Simulation summary

Y substituting for Hf at the 180° domain wall on (010) in ferroelectric orthorhombic (Pca2_1) HfO2, with the tetragonal pattern reversed and the polar layers in register, which is locally Pbca, at -2% biaxial strain across the polar axis, charge -1, defect at (0, 0, 0) of the non-polar parent's cell, one defect per 52 Å² of wall, wall moving with oxygen crossing the cation plane | LDA on r2SCAN+rVV10 geometries (remark: not checked against measurements; uncorrected for its images' field, which can attract the wall) | domain-wall step barrier through the defect, easier direction 0.819 eV | E_b (wall step through the defect, harder direction) 0.884 eV | overall energy barrier for the domain wall to pass the defect, easier direction 0.879 eV | overall DW propagation barrier across the defect site (harder direction) 0.912 eV
(101) surface of α-cristobalite SiO2 with 4.9 Q³ silanols/nm², band of the C-O stretch of CO bonded to Ru (the lower in wavenumber of 2 such; one mode per cell) at the reacting site after the step O-H* + RuCpEt(CO)2 → O-Ru(C5H5)(CO)2* + C2H6, 1.6 nm² cell | rev-vdW-DF2 (remark: such values missed their lab check in r2SCAN+rVV10; the product may have lower forms) | harmonic frequency 1978 cm⁻¹
ClF3 adsorbed on bare bixbyite Y2O3(111), coverage 0.52 per nm², reacted: split into F2Cl (on Y) and F (on Y), 1 Cl-F bond opened | r2SCAN+rVV10 (remark: not checked against measurements; the gap nearly closes, so it's sensitive to the cell and method) | reactive adsorption energy from the gas (negative if exothermic) -4.78 eV
GaAs(110) + 5.9 F/nm² (adsorbed on the bare surface), 1.35 nm² cell | r2SCAN+rVV10 (remark: a rebuilt layer, which a real surface needn't reach) | average Bader charge before modification on lifted surface Ga bonded to 2 added F 0.68 e | mean Bader charge after the modification, lifted surface Ga bonded to 2 F of the added atoms 1.36 e | Ga–As bond length before modification, averaged over the intact back bonds of raised surface Ga bonded to 2 added F 2.417 angstrom | mean intact Ga–As back-bond length after modification for a raised surface Ga atom bound to 2 added F 2.518 angstrom
baddeleyite-type HfO2, In_Hf-Cu_i associate, charge -1, spin 1/2, about C1 symmetry, nucleus: O with 1 Cu at 1.97 Å, 2 Hf at 2.07 to 2.12 Å and 1 In at 2.20 Å, 1.97 Å from the atom with the most spin | DD-PBE0 on HSE06 geometries (remark: this charge is never the stable one) | a_iso(¹⁷O) -30.6 MHz | axial component of the ¹⁷O hyperfine tensor, (A∥ − A_iso)/2 -13.0 MHz | eQV_zz/h at the ¹⁷O nucleus -2.31 MHz | Voronoi atomic spin population ρ 0.077 electrons
Ga_Al centre near the interface of Al2O3-capped GaN(0001), 2.2 Å into the amorphous Al2O3 from interface 1, the Ga face, (0001), of GaN against Al2O3, at a site bonded to 5 O | HSE06 (remark: one site in one model) | total spin moment in charge state 0 0.00 μB | nearest-neighbor distance of the Ga atom, to O, charge state 0 1.874 angstrom | intrinsic atomic orbital (IAO) partial charge of Ga in charge state 0 1.14 e
α-Al2O3, Zn_Al-V_O associate, charge +2, spin 1/2, about C1 symmetry, nucleus: O with 4 Al at 1.87 to 1.96 Å, 3.77 Å from the atom with the most spin | HSE06 | integrated p spin density inside the atomic PAW sphere 0.021 electrons
amorphous oxide of In and Ga in the atomic ratio 1:5, Ga atom (bonded to 4 O at 1.82 to 1.87 Å) (the highest in coupling of 3 such), defect-free, quenched sample 4 | LAK on r2SCAN geometries (remark: such values missed their lab check; a learned potential made the glass) | ⁷¹Ga C_Q 18.9 MHz
amorphous In-Ga-Zn-O (In:Ga:Zn = 1:4:1), 15 O atoms (those within 4 Å of the defect) at an O vacancy holding one H (charge +1; as H on metal; the missing O was bonded to 1 In and 2 Ga; nearest metals Ga at 2.0 Å, In at 2.1 Å, Ga at 2.2 Å, Ga at 3.1 Å and In at 3.6 Å) | r2SCAN (remark: not checked against measurements; a learned potential made the glass; without the cell's charged background, about 0.2 eV higher per unit of positive charge) | mean initial-state ΔE_B(O 1s) relative to the same atoms with no defect -0.04 eV
diamond cubic Si in Fd-3m, N_Si-Pt_Si associate, net spin 0 μB at charge +1 and 1 μB at charge 0 | r2SCAN (remark: one charge is never the lowest (negative U); this method missed its lab check) | charge-state transition level (0/+) referenced to the VBM 0.35 eV | charge-state transition level (0/+) under the CBM 0.43 eV
amorphous oxide of In and Zn in the atomic ratio 1:1, O atom (of those within 4 Å) whose 1s level changes most at an O vacancy (charge 0) | r2SCAN with a full core hole (remark: such values missed their lab check; a learned potential made the glass; some sites may ionize in a larger cell; some sites aren't minima in HSE06; some sites include a lasting rearrangement of the glass) | 1σ scatter of the O K-edge XAS center-of-gravity shift over 25 sites 0.15 eV | O K-edge absorption centroid shift relative to the same atom without the defect, averaged over the 10 sites coordinated by 2 In and 2 Zn -0.10 eV | O K-edge absorption centroid shift relative to the same atom without the defect, averaged over the 3 sites coordinated by 3 In and 1 Zn 0.05 eV | O K-edge absorption centroid shift relative to the same atom without the defect, averaged over the 7 sites coordinated by 1 In and 3 Zn -0.08 eV
amorphous Ga-Zn oxide (Ga:Zn = 5:1), O atom (neighbours Ga at 1.89 Å (which has 4 O), Ga at 1.91 Å (5 O), Ga at 2.05 Å (5 O); 2.55 Å from the defect) at an O vacancy (charge +2; the missing O was bonded to 3 Ga and 1 Zn; nearest metals Ga at 1.9 Å, Ga at 2.3 Å, Zn at 2.5 Å, Ga at 2.8 Å and Ga at 3.0 Å), 1 eV broadening, energy scale calibrated to ZnO's measured peak | r2SCAN with a full core hole (remark: not checked against measurements; a learned potential made the glass; includes a lasting rearrangement of the glass) | cross section at the 1st of 3 maxima in the O K-edge NEXAFS spectrum 1.64 Mb | peak absorption cross section at the oxygen K edge (2nd peak out of 3) 0.83 Mb | O K-edge XANES intensity at the top of peak 3 of 3 (as a cross section) 0.53 Mb
dissociation of adsorbed Mo(CH2CHCHCH2)3 into adsorbed Mo(CH2CHCHCH2)2(CH2CHCHCH) and H on NH-precovered Mo(110) (9.1 NH per nm²), 1.75 nm² cell | harmonic transition-state theory on RPBE//rev-vdW-DF2 (remark: an adsorbed state may be short-lived; the layer has a lower arrangement that the search missed; the barrier may be too low, as DFT didn't follow the whole path; may be too fast, as any rise to the separated fragments isn't counted; the reactant is unbound in this method, so this means little) | log10(k_f/s⁻¹) at 200 °C 0.9 | log10(k_f/s⁻¹) at 300 °C 3.0 | log10(k_f/s⁻¹) at 400 °C 4.5
CH3CH2OH* → CH3CH2O* + H* on Ru(0001) at a TMM precoverage of 2.9 nm⁻², 1.02 nm² cell, tmm: trimethylenemethane | optB88-vdW//rev-vdW-DF2 (remark: not checked against measurements) | ΔE_r (each adsorbed species calculated separately) -0.34 eV
Nb2O5 in non-crystalline form, one Kr atom, at one cell's lowest site, centred 2.6 Å from the nearest atom of the undisturbed glass, closest contact Kr to O 2.81 Å | PBE0-D3(BJ) on r2SCAN+rVV10 geometries (remark: not checked against measurements; a learned potential made the glass) | gas insertion energy E_ins (w.r.t. the free gas, negative for binding) 0.59 eV
V_O–N complex near the interface of SiO2 with Si(001), model 3, 0.3 Å into the Si from interface 1 | HISS (remark: one site in one model; a metastable level in HSE06; includes a wider rearrangement of the stack; its depth differs with its charge; the same calculation in HSE06 missed its lab check) | Fermi energy relative to the Si VBM at which charge states +1 and 0 are equally stable 0.99 eV
wurtzite AlN in P6_3mc, Ca_Al-Ge_Al associate, charge +1, spin 1/2, about C1 symmetry, nucleus: Al with 4 N at 1.86 to 1.90 Å, 1.9 Å from the atom with the most spin, the higher in isotropic coupling's size of 2 such | DD-PBE0 on HSE06 geometries (remark: the isotropic part lacks core polarization) | isotropic ²⁷Al HFCC -27.5 MHz | ²⁷Al anisotropic hyperfine constant b (A∥ = a + 2b) 0.83 MHz
reaction Al(CH3CH(CH2)CH3)3Cl* + Cu* → Al(CH3CH(CH2)CH3)2Cl* + Cu(CH3CH(CH2)CH3)* on Al/Cu-terminated θ-CuAl2(101) | rev-vdW-DF2 (remark: this method missed its lab check; only an estimate, as no saddle converged) | ΔE‡ from the separately adsorbed reactants 0.56 eV
dissociation of adsorbed SiH3Cl into adsorbed SiH3 and Cl on the Si-terminated C54-TiSi2(111) surface precovered with 3.7 N(CH3)2/nm², 1.36 nm² cell | rev-vdW-DF2 (remark: not checked against measurements; an adsorbed state may be short-lived; it may split as it lands) | ΔE_r (each adsorbed species calculated separately) -0.20 eV
NaCl in Fm-3m, in shear on (110) along [1-10], other stresses relaxed | RPBE (remark: the same calculation in r2SCAN missed its lab check; in r2SCAN an instability sets in before the peak) | theoretical strength in shear τ_th (first local maximum of the Cauchy stress) 1.49 GPa
amorphous InGaZnO4, O atom (bonded to 4 Zn; 2.85 Å from the defect) at an O vacancy with one H 2.2 Å away (charge -1; as H on metal; the missing O was bonded to 1 Ga and 2 Zn; the metals nearest to the vacant site are Zn at 1.6 Å, Ga at 1.7 Å, Zn at 1.7 Å, Zn at 2.7 Å and Zn at 3.3 Å) | HSE06 on r2SCAN geometries (remark: such values missed their lab check; a learned potential made the glass; it may ionize in a larger cell; metals trap two of the electrons, and in HSE06 such forms are almost never as stable as charge +1) | C_Q(¹⁷O) -1.44 MHz
gas-phase proton-transfer reaction TaF5 + PH3 → Ta(PH2)F4 + HF | ωB97M-V//ωB97X-D3(BJ) (remark: this method missed its lab check on activation energies; the saddle lies below the separated products) | enthalpic barrier at 298 K from infinitely separated reactants along the singlet reaction path 116.7 kJ mol⁻¹
NbC in Fm-3m, Au diffusing by the vacancy mechanism, on Nb's site, paired with a vacancy of Nb | RPBE on r2SCAN geometries (remark: the same calculation in r2SCAN missed its lab check; the ideal crystal is unstable in this method; an upper bound) | Q at fixed vacancy concentration 2.06 eV
IrSi in Pnma, P bound to the Ir vacancy, P next to 5 Ir, one Si atom moved from its own site to a site of Ir, including the vacancy's formation, P taken from P2 gas, removed Ir referred to the pure element | RPBE on rescaled r2SCAN geometries (remark: not checked against measurements) | heat of solution without zero-point correction 1.20 eV | E_sol incl. r2SCAN ZPE 1.24 eV